First-principles data

We ran r2SCAN on Au1 Cs2 Sn1 (I-4c2) and found that its volume is 42.8 Å³ per atom.
We ran r2SCAN on As1 Pd1 Rh1 (P4/nmm) and found that its volume is 15.5 Å³ per atom.
When C2 In4 Ni1 (P-3) (no spin) is calculated with r2SCAN, the volume is 19.2 Å³ per atom.
When Al13 Fe9 Ge2 (P2/m) is calculated with r2SCAN, the volume is 12.5 Å³ per atom.
We ran r2SCAN+rVV10 on Al1 As2 Cu3 (Cm) (no spin) and found that its volume is 16.6 Å³ per atom.
When Si1 Tc2 W1 (Fm-3m) is calculated with r2SCAN, the volume is 14.0 Å³ per atom.
When Fe1 P1 Si1 (P4/nmm) is calculated with r2SCAN, the volume is 12.5 Å³ per atom.
When ZrGe3 (Pmma) is calculated with r2SCAN, the volume is 21.4 Å³ per atom.